Ga4InP2As3 in R3m
functional: HSE06
calculated VBM–CBM gap: 1.41 eV

GaPt in P63/mmc, cell parameters taken from PtSn
functional: WC
calculated VBM–CBM gap: 0.00 eV
measured: unstrained GaPt (B20, P213): band gap 0 eV (a metal, no gap)